With a calculation of Ce³⁺'s light (r2SCAN+U ΔSCF and a learned potential's force constants), we obtain for K2Sr3Br8 in C2/m, No. 12 a Ce³⁺ emission bandwidth at 300 K (each of the two bands) of 134 meV.
With r²SCAN, we obtain for Dy4RuTe in Pnma, No. 62 a shear modulus of 32 GPa and a Young modulus of 81 GPa.
With HSE, we obtain for beta-K2SO4 an enthalpy of formation of -1.94 eV atom⁻¹. Measurements on it find a formation enthalpy of -342.66 kcal/mol (II, 298 K).
With the study of a defect in HSE06 (in r2SCAN+rVV10's lattice), we obtain for interstitial H in BiCd2AlO6 in P21/c a HSE06 ΔE_form(H_i, q = +1) at the top of the valence band with the chemical potential taken from H2 gas of -1.74 eV.
With r2SCAN+rVV10, we obtain for ScCo3C in Pm-3m, No. 221 an incompressibility of 182 GPa.
With r²SCAN, we obtain for YSn3 in Amm2, No. 38 a net magnetic moment μ of 0.00 μ_B/atom.
Calculations on LiLaO2 in P21/c with r²SCAN yield a crystal density of 5.64 g/cc, an energy above the convex hull of competing phases of 10 meV/atom and a cohesive energy per atom of 5.83 eV atom⁻¹.
With r²SCAN, we obtain for Ti6InBi in Amm2, No. 38 a crystal density of 6.85 g/cc, an energy above the convex hull of competing phases of 9 meV/atom, a cohesive energy per atom of 4.28 eV atom⁻¹ and a D(E_F) of 0.75 per eV per atom.